Calculated properties

When a Si dangling bond (backed by two Ge and one O) with added O near the interface of HfO2/SiO2 on Si0.75Ge0.25(001) strained to Si (0.4 Å into the Si0.75Ge0.25 from interface 4, lower (001) face of Si0.75Ge0.25 against SiO2) is calculated with r2SCAN meta-GGA (remark: one site in one model; the site was built around H, so may be tight; a lower structure may be missing; not checked against measurements), the E_b(O) at constant q = 0 (vs. free O atom, E_b > 0 means bound) is 6.13 eV.